Compound; Space group; Theory; Electronic mean free path ℓ at T = 300 K [nm]
LiPdAl2; Fm-3m; phonons alone in PBEsol, at 300 K; 19.4